[HSE06] tetragonal Mg3SnSe4(100) surface (space group I-42m), 15.4-Å-thick slab: electron affinity = 5.4 eV
[HISS] monoclinic BaAg2SiSe2Te2(100) surface (space group C2), 14.7-Å-thick slab (remark: doubtful: the cells may differ in a second way, such as a distortion that only some of them made, so their differences needn't come from the stated change): electron affinity = 3.7 eV
[HSE06] trigonal Mg5Pd (space group P31m), Pt-for-Pd substitution (Pt_Pd), 1 out of 12: substitution energy = -0.4 eV
[SOGGA] L21 MnCo2Ge, Cu-for-Mn substitution (Cu_Mn), 1 out of 8: density of states within about 0.4 eV of the Fermi level = 0.537 states/eV per atom, spin polarisation near the Fermi level = 26.44 %, net spin moment of the cell = 36.5 μB, largest spin moment on one atom = 3.027 μB